Simulation summary

SnTi4PN2 [P-6m2]; r2SCAN+SOC; density of states within about 0.2 eV of the Fermi level 0.528 states/eV per atom
Ti-W-In compound Ti5WIn2 [I4/mmm]; DFT (PBEsol); elastic constant C33 159.4 GPa; elastic constant C44 78.09 GPa; Poisson's ratio (Hill average) 0.314; longitudinal speed of sound in a polycrystal 5.065 km/s; transverse speed of sound in a polycrystal 2.640 km/s; elastic Debye temperature 340.5 K
LiGeAs [R3m]; PET-OMat-S (machine-learned potential); volume 20.5 Å³/atom
tantalum molybdenum nitride Ta2MoN3 [R32], +2% uniaxial strain along [0001]; HSE06 hybrid DFT (remark: without LO-TO splitting); top optical phonon 586 cm-1
Zr-Ag-In compound ZrAg2In [F-43m]; DFT (PBEsol); energy of formation -0.13 eV/atom
Ba-Ga-Al compound Ba2GaAl [R3m], +4.5% biaxial strain in the (0001) plane; HSE06 hybrid DFT; energy relative to the unstrained cell 32.56 meV/atom; mean in-plane stress, positive in tension 2.557 GPa
Y2SeS2 [C2/c]; r2SCAN meta-GGA; density 3.917 g/cm³; mean distance to the nearest neighbour 2.736 Å; lattice constant a 7.144 Å; lattice constant b 11.77 Å; lattice constant c 6.927 Å; β of the conventional cell 110.8 °
strontium copper palladium chloride Sr2CuPdCl8 [Fmmm]; TM (remark: not the ground state); energy of formation -1.58 eV/atom
MgTiCuZn [F-43m], +3% biaxial strain in the (110) plane, other dimensions held; r2SCAN meta-GGA; mean distance to the nearest neighbour 2.719 Å; shortest distance from Zn to its first shell of neighbours 2.724 Å; longest distance from Zn to its first shell of neighbours 2.772 Å
lead cadmium telluride PbCdTe2 [P3m1]; HSEsol; calculated smallest direct gap 1.550 eV
RbNbS3 [Cmc21]; PET-OMat-S (machine-learned potential); lowest optical phonon at the zone centre (negative if imaginary) -40.09 cm⁻¹
Zr3SeS [Cmcm]; DFT (PBEsol) (remark: doubtful: it includes the strain energy of another functional's geometry); energy of mixing from Zr3Se2 and Zr3S2 in the I4/mmm structure 16.43 meV/atom